Simulation summary

Compound & Space group & System & Functional & Remark & top zone-centre optical mode [1/cm] \\
\hline
Ba4PBiO & I4mm, tetragonal & - & DFT (PBEsol) & without LO-TO splitting & 290 \\
SiSTe & R-3m, rhombohedral & (0001) plane strained biaxially by -1.5% & r2SCAN+D3(BJ) & without LO-TO splitting & 441 \\